thortveitite-type In2Si2O7 was studied in DFT-PBEsol, where its mean In-site bond distance (CN = 6) equals 2.175 Å.
Within PBE0, LiScS2 in P3m1 is found to have a calculated lowest direct bandgap of 4.504 eV.